Simulation summary

Compound & Symmetry & Theory & Remark & Enthalpy of formation [eV atom⁻¹] \\
\hline
Ta-Cu compound TaCu$_{3}$ & No. 225 & MS-PBEl & doubtful: it includes the strain energy of another functional's geometry & 0.10 \\
Ni3AgIn5 & I-4m2 & DFT-LDA & - & -0.03 \\
Co4Al3Ni3 & P3m1 & HSE & - & -0.12 \\
Li$_{2}$SrCrO$_{4}$ (lithium strontium chromium oxide) & No. 121 & RPA@r²SCAN & - & -2.42 \\
SnMn$_{3}$STe$_{3}$ & No. 156 & r²SCAN & - & -0.48 \\
KScSeTe & No. 160 & HSE & - & -1.63 \\
Pt-Pd-Zn compound Pt$_{5}$PdZn$_{4}$ & No. 123 & DFT-LDA & doubtful: it includes the strain energy of another functional's geometry & -0.47 \\
MgSn$_{3}$C$_{4}$N$_{8}$ & No. 166 & HSE & - & 0.11 \\
ZrMo2Si3C6 & P3m1 & HSE & doubtful: it includes the strain energy of another functional's geometry & 0.11 \\
Pt-Li compound Pt$_{5}$Li & No. 123 & OFR2 & - & -0.14 \\
CdZn3S3Te & R3m & N12 & - & -0.57 \\
Mg-Mn-Ga compound Mg$_{2}$MnGa$_{3}$ & No. 166 & HSE & doubtful: it includes the strain energy of another functional's geometry & -0.12 \\
Ni$_{2}$SnSb (nickel tin antimonide) & No. 187 & r²SCAN & - & -0.27 \\
Mg$_{2}$In$_{2}$O$_{5}$ (magnesium indium oxide) & No. 194 & WC & doubtful: it includes the strain energy of another functional's geometry & -2.03 \\
SrSnP$_{2}$O$_{8}$ & No. 12 & r²SCAN-L & doubtful: it includes the strain energy of another functional's geometry & -2.44 \\
SnSb$_{2}$Se$_{2}$Te$_{2}$ & No. 44 & PET-MAD-S 1.6 (machine-learned potential) & - & -0.14 \\
UCu2As2 & P-3m1 & MACE-MPA-0 (machine-learned potential) & - & -0.34 \\
CaMgSb$_{2}$ (calcium magnesium antimonide) & No. 139 & HSE & doubtful: it includes the strain energy of another functional's geometry & -0.73 \\
Zr$_{3}$S$_{2}$Se$_{2}$Te$_{2}$ & No. 156 & TM & doubtful: it includes the strain energy of another functional's geometry & -1.33 \\
Au-Zn-Pb compound AuZn$_{2}$Pb & No. 123 & PET-OMAD-S (machine-learned potential) & - & 0.00 \\
Pt3Mg7 & Im-3m & MACE-MPA-0 (machine-learned potential) & - & -0.60 \\
Hf$_{2}$Co$_{6}$B (hafnium cobalt boride) & No. 225 & PET-OMat-S (machine-learned potential) & - & -0.44 \\
TlNiRhCl$_{6}$ (thallium nickel rhodium chloride) & No. 162 & r²SCAN+rVV10 & - & -0.98 \\
NiTa$_{2}$Cl$_{12}$ (nickel tantalum chloride) & No. 2 & rVV10 & - & -1.39 \\
Na$_{2}$BeGeAs$_{2}$ & No. 156 & PET-OMAD-S (machine-learned potential) & - & -0.31 \\
Cr-Sn-Pb compound Cr$_{6}$SnPb & No. 200 & r²SCAN & - & 0.68 \\
Ba-Ca-Bi compound BaCaBi & No. 129 & PBEsol+D3(BJ) & - & -0.82 \\
Ti$_{3}$Hf$_{3}$C$_{4}$ (titanium hafnium carbide) & No. 156 & GGA-PBEsol & - & -0.75 \\
Tl$_{4}$SiC$_{4}$ & No. 186 & LAK & doubtful: it includes the strain energy of another functional's geometry & 1.53 \\
Pt5Ag & P4/mmm & MS-B86bl & - & 0.02 \\
TiNbS (titanium niobium sulfide) & No. 129 & TPSS & doubtful: it includes the strain energy of another functional's geometry & -0.94 \\
TiSn2S3Se3 & R3 & vdW-DF2 & doubtful: it includes the strain energy of another functional's geometry & -0.54 \\